Simulation summary

When HfSi3C2Ge2 (Amm2) is calculated with DFT-PBEsol, the ΔHf is 0.18 eV/atom.
When PdNiSi (F-43m) is calculated with WC (remark: doubtful: it includes the strain energy of another functional's geometry), the ΔHf is -0.18 eV/atom.
We ran DFT (r2SCAN) on TaMoTe4 (Pm) (remark: doubtful: it includes the strain energy of another functional's geometry) and found that its ΔHf is -0.36 eV/atom.
We ran DFT-PBEsol on CuZn3O4 (Imm2) and found that its ΔHf is -1.16 eV/atom.